{"formula": "gas-phase proton-transfer reaction MoF5 + HCl → MoClF4 + HF", "xc": "CCSD(T)//ωB97X-D3(BJ)", "remark": "the same calculation in ωB97M-V missed its lab check on activation energies; its basis overbinds saddles with such heavy atoms, so the barrier is probably too low", "H(TS) − H(separated reactants) at 298 K on the doublet (S = 1/2) surface [kJ/mol]": 0.3}
{"formula": "solution-phase reaction Si(OH)3(NHBH2) + HF → BH2(NH2) + SiF(OH)3 (solvent: water)", "case": "1 mol dm⁻³ in pure water, undissociated forms, no explicit solvent", "xc": "r²SCAN-D4/SMD//B3LYP-D4", "remark": "ωB97M-V favors borates' fluorination far too much, to judge by measurements; the continuum hydrates HF too weakly", "Gibbs free energy of reaction at 25 °C [kJ/mol]": -96.7}
{"formula": "orthorhombic dinickel silicide", "case": "relaxed using the r2SCAN functional, b the shortest axis and c the longest", "xc": "DFT-r2SCAN", "ballistic conductance per unit area across the (111) plane [×10¹⁵ S/m²]": 0.664}
{"formula": "P21/c HfO2 with 3.12% of the cations replaced by Sr, charge-balanced by O vacancies at 1.56% site concentration", "case": "polar-phase (001) in-plane lattice, ε∥ = -3%, this phase in its lowest-energy epitaxial orientation, single quasirandom Hf31SrO63 supercell", "xc": "r²SCAN+rVV10", "lattice parameter β of the monoclinic cell [degrees]": 97.5, "volume/cation [Å³]": 33.08, "σin-plane, mean (+ tensile, − compressive) [GPa]": -14.2}
{"formula": "an SnS-type monolayer of GeS", "case": "at -2% biaxial strain, relaxed from a polar start", "xc": "PBEsol with spin-orbit coupling", "remark": "not checked against measurements", "calculated band gap [eV]": 0.9}
{"formula": "gaseous triisopropoxoaluminium (Al(OiPr)3)", "case": "Al atom (bonded to 3 O), free molecule", "xc": "r²SCAN ΔSCF on r²SCAN+rVV10 geometries", "remark": "its lab check passed, but lacked some of these elements", "aluminum 2p3/2 core-electron binding energy shift (ΔCEBE) from Al bonded to 3 Cl in gaseous AlCl3 [eV]": -2.78, "Al 2p3/2 CLS in the initial-state approximation, relative to Al bonded to 3 Cl in an isolated AlCl3 molecule [eV]": -2.88, "final-state contribution to the Al 2p3/2 core-level shift relative to Al bonded to 3 Cl in gas-phase AlCl3 [eV]": 0.10}
{"formula": "Al_Ru antisite 1.3 Å below the Al-terminated RuAl(100) surface", "xc": "rev-vdW-DF2", "signed vertical distance of Al above the clean slab's top atoms [Å]": -1.53, "off-site relaxation distance of aluminum [Å]": 0.27, "interatomic distance between Al and the closest other Al [Å]": 2.63, "nearest Al–Ru separation [Å]": 2.64, "AIM atomic charge q_Al [e]": 1.03, "maximum host-atom displacement [Å]": 0.16}
{"formula": "amorphous HfO2 surface with OH at an areal density of 6.7 nm⁻²", "case": "C atom (bonded to 3 H and Si; one of 3 alike) of intact adsorbed SiMe3(OEt), areal coverage of 0.84 per square nanometer", "xc": "r²SCAN+rVV10", "remark": "one small patch, and a learned potential made the glass", "smallest bond length d(C–H) [Å]": 1.09, "longest C-H bond distance [Å]": 1.10, "C-Si bond distance [Å]": 1.86, "height above the topmost non-hydrogen atom of the adsorbate-free surface [Å]": -0.1}
{"formula": "the gas-phase reaction W(NEt2)6 → W(NHEt)(NEt2)5 + C2H4", "xc": "PBE0-D3(BJ)", "remark": "not checked against measurements", "enthalpy of reaction at 298 K [kJ/mol]": 55.4, "reaction entropy change at 298 K, 1 bar [J/(mol K)]": 190}
{"formula": "Ga-Zn-O in the amorphous phase (Ga:Zn at. ratio 5:1)", "case": "60 Ga atoms, defect-free, melt-quenched sample 2", "xc": "DFT-r2SCAN", "remark": "not checked against measurements; a learned potential made the glass", "mean Ga 1s core-level binding-energy shift in the initial-state approximation for the 39 sites bonded to 4 O, with respect to the mean of all Ga sites [eV]": 0.02, "mean Ga 1s core-level binding-energy shift in the initial-state approximation for the 21 sites bonded to 5 O, with respect to the mean of all Ga sites [eV]": -0.04}
{"formula": "the gas-phase dissociation GeH3(OH) → GeH2(OH) + H", "xc": "PBE0-D3(BJ)//ωB97X-D3(BJ)", "remark": "not checked against measurements", "bond strength (BDE, 0 K) [eV]": 3.37}
{"formula": "scandium nickel silicide (ScNi2Si2)", "sg": "I4/mmm, #139", "case": "single-crystalline, (001) top surface, in-plane current with I ⟂ [100], specularity parameter p = 0 at all surfaces", "xc": "r²SCAN + a Boltzmann size-effect model", "remark": "not checked against measurements; its bulk resistivity comes from a calculation that missed its lab check", "295 K resistivity of a square nanowire, 5 nm × 5 nm cross-section [μΩ·cm]": 47.7, "295 K resistivity of a square nanowire, 10 nm × 10 nm cross-section [μΩ·cm]": 33.7, "295 K resistivity of a square nanowire, 20 nm × 20 nm cross-section [μΩ·cm]": 26.9}